We ran r2SCAN+rVV10 on Cd1 Mg1 O4 Sn2 (Pmm2) and found that its electron band mass is 0.40 m0.
When Br6 Mg1 Sb1 Tl1 (P312) (under an applied pressure of 2 GPa) is calculated with v2-sregTM, the electron band mass is 1.02 m0.
When Al1 In1 Mg1 S2 Te2 (C2) (constrained to the CdAlInS₂Te₂ lattice) is calculated with mBJ, the electron band mass is 0.34 m0.
When Mg3 N4 Pb1 Sr1 (P1̄) (P1 atomic arrangement with 27% mixed pairs) is calculated with r²SCAN, the electron band mass is 0.17 m0.
When Cd1 Pb3 S2 Se2 (R3m) (biaxially strained by -2.25% in the (112̄0) plane, cell otherwise fixed) is calculated with GGA-PBEsol (remark: doubtful: the gap is so narrow that the bands may be inverted), the electron band mass is 0.20 m0.
We ran GGA-PBEsol on CsTlVF2Br4 (I-4m2) (remark: doubtful) and found that its electron band mass is 8.91 m0.
When Li1 Na2 S4 Sb1 (I4̄) is calculated with GGA-PBEsol (remark: doubtful), the electron band mass is 0.90 m0.
We ran LAK on Ag1 In1 Se2 (P4₂/m) (-0.5% [100] uniaxial strain) and found that its electron band mass is 0.42 m0.
We ran DFT-LDA on rhombohedral Bi₂Te₃ (+1.6% [0001] uniaxial strain) (remark: doubtful: the gap is so narrow that the bands may be inverted) and found that its electron band mass is 0.08 m0. When unstrained Bi2Te3 (tetradymite, R-3m) is measured, the electron mass is 0.58 m_e (density-of-states).
When ordered Ga₀.₄In₀.₆N (C2/m) is calculated with r²SCAN, the electron band mass is 0.23 m0.
We ran r²SCAN on B2 N1 P1 (Pmn2₁) and found that its electron band mass is 0.61 m0.
When ordered SnSe₀.₅Te₀.₅ (Cm) (under uniaxial strain of +1% in the [100] direction, other dimensions fixed) is calculated with rev-vdW-DF2 (remark: doubtful: the gap is so narrow that the bands may be inverted), the electron band mass is 0.18 m0.
We ran HSE06+D3(BJ) on C₈H₇BrO₂ (P1̄) ((001) biaxial strain, ε = +2%) and found that its electron band mass is 6.45 m0.
When ScIn3S6 (R32) (R32 order with 50% unlike pairs) is calculated with vdW-DF-cx, the electron band mass is 0.14 m0.
We ran N12 on Al2 Ba1 O6 Pb1 (R3̄) and found that its electron band mass is 0.56 m0.
We ran HSE06+D3 on C5H5FBrN (P21/m) (at 3 GPa) and found that its electron band mass is 1.60 m0.
When trigonal Se (P3₁21) ([112̄0], [0001] shear strain component = +1.5%) is calculated with mBJ, the electron band mass is 0.43 m0.
We ran r²SCAN on Ag1 Cl4 Li3 (R3m) and found that its electron band mass is 0.72 m0.
When Hf1 Pt1 S8 Sn2 (P3m1) is calculated with rev-vdW-DF2, the electron band mass is 0.59 m0.
We ran GGA-PBEsol on As1 Au1 K1 Rb1 (P2₁/m) and found that its electron band mass is 0.29 m0.
When C₄H₅BrClN₃ (P1̄) is calculated with r2SCAN+D3(BJ) (remark: doubtful), the electron band mass is 3.90 m0.
When P2Se3 (P-3m1) is calculated with HSE06+D3(BJ), the electron band mass is 0.10 m0.
When O2 Si1 (P4₂/mnm) (constrained to the GeO₂ lattice) is calculated with WC, the electron band mass is 0.29 m0. In the lab, O2 Si1 (amorphous) shows an electron mass of 0.5 m_e (film, tunnelling effective mass, thermally grown thin oxide, Fowler-Nordheim tunnelling).
We ran DFT-LDA on TlZnSbBr6 (P312) and found that its electron band mass is 1.12 m0.